First-principles data

With transition-state theory on r2SCAN+rVV10, we obtain for MoO2Cl2 adsorbed on a full inhibitor layer of (3-aminopropyl)triethoxysilane (bound by APTES + H* → SiC7H18NO2* + C2H6O; 1.4 per nm²), less one molecule per cell, on amorphous SiO2 surface bearing 4.1 OH groups per nm² (1.45 nm² cell) (remark: not checked against measurements; one patch of a glass that a learned potential made; the slab has a lower form; with estimated vibrations) an Arrhenius desorption activation energy of the intact molecule at 400 °C of 1.17 eV, a log10 of the prefactor of molecular desorption in s⁻¹ at 400 °C of 18.0, a log10 of the molecular desorption rate constant in s⁻¹ at 250 °C of 6.7, a log10 of the molecular desorption rate constant in s⁻¹ at 400 °C of 9.2 and a log10 of the molecular desorption rate constant in s⁻¹ at 550 °C of 10.8.
Calculations on MoOF4 adsorbed on a full inhibitor layer of bis(dimethylamino)dimethylsilane (bound by SiMe2(NMe2)2 → SiC4H12N* + C2H6N*; 1.3 per nm²), less one molecule per cell, on W (110), bare (1.48 nm² cell) with transition-state theory on r2SCAN+rVV10 (remark: not checked against measurements; with estimated vibrations) yield an Arrhenius desorption activation energy of the intact molecule at 400 °C of 4.53 eV, a log10 of the prefactor of molecular desorption in s⁻¹ at 400 °C of 18.5, a log10 of the molecular desorption rate constant in s⁻¹ at 250 °C of -25.2, a log10 of the molecular desorption rate constant in s⁻¹ at 400 °C of -15.4 and a log10 of the molecular desorption rate constant in s⁻¹ at 550 °C of -9.3.
With transition-state theory on r2SCAN+rVV10, we obtain for HfCl4 adsorbed on a full inhibitor layer of trimethoxy(propyl)silane (bound by Si(nPr)(OMe)3 → SiC6H15O3* + ½ H2; 1.9 per nm²), less one molecule per cell, on Ru (0001), bare (1.57 nm² cell) (remark: not checked against measurements; with estimated vibrations) an Arrhenius desorption activation energy of the intact molecule at 250 °C of 3.24 eV, a log10 of the prefactor of molecular desorption in s⁻¹ at 250 °C of 17.6, a log10 of the molecular desorption rate constant in s⁻¹ at 150 °C of -21.0, a log10 of the molecular desorption rate constant in s⁻¹ at 250 °C of -13.6 and a log10 of the molecular desorption rate constant in s⁻¹ at 350 °C of -8.6.
Calculations on (cyclopentadienyl)tris(dimethylamido)hafnium adsorbed on a full inhibitor layer of hexafluoroacetylacetone (enol) (bound by Hhfac + NH2* → C5HO2F6* + NH3; 1.7 per nm²), less one molecule per cell, on NH2/NH-terminated amorphous Si3N4 (4.3 NH2/nm², 4.3 NH/nm²) (1.16 nm² cell) with transition-state theory on r2SCAN+rVV10 (remark: not checked against measurements; one patch of a glass that a learned potential made; the slab has a lower form; with estimated vibrations) yield an Arrhenius desorption activation energy of the intact molecule at 250 °C of 1.05 eV, a log10 of the prefactor of molecular desorption in s⁻¹ at 250 °C of 19.1, a log10 of the molecular desorption rate constant in s⁻¹ at 150 °C of 6.6, a log10 of the molecular desorption rate constant in s⁻¹ at 250 °C of 9.0 and a log10 of the molecular desorption rate constant in s⁻¹ at 350 °C of 10.6.